Compound, System, Functional, Remark, Lowest principal static permittivity, Middle principal static permittivity, Highest principal static permittivity
anatase TiO2 with 2 Dy for Ti and 1 O vacancy in 16 formula units, "lowest arrangement found, stress-free, space group P1, the ideal anatase cell's axes a ≤ b, single domain at 0 K and fixed strain", r2SCAN+rVV10 with PBEsol's Born charges and ε∞, "this method missed its lab check; the anatase cell is probably only metastable; functionals disagree on whether it's polar; the cell is polar, so this may be a frozen ferroelectric's response", 23.2, 45.9, 54.8
Ruddlesden-Popper phase Ca3Zr2O7, "(001) film at +2% biaxial strain, space group Cmc21, the ideal Ruddlesden-Popper cell's axes a ≤ b, single domain at 0 K and fixed strain", PBEsol, "not checked against measurements; the cell is polar, so this may be a frozen ferroelectric's response", 21.3, 35.6, 37.6